Task: estimate the r²SCAN result for AuPt<sub>4</sub>Sr<sub>2</sub>Ge<sub>3</sub> in P-4m2.
Answer: Sr-4d N(E<sub>F</sub>) per eV per Sr atom 0.35, Pt-5d N(E<sub>F</sub>) per eV per Pt atom 0.34, Au-5d N(E<sub>F</sub>) per eV per Au atom 0.14, Ge-4s N(E<sub>F</sub>) per eV per Ge atom 0.057 and Ge-4p N(E<sub>F</sub>) per eV per Ge atom 0.51

Task: estimate the r²SCAN result for PuInNa<sub>2</sub>F<sub>8</sub> in Pmmm.
Answer: net magnetic moment μ 0.42 μB/atom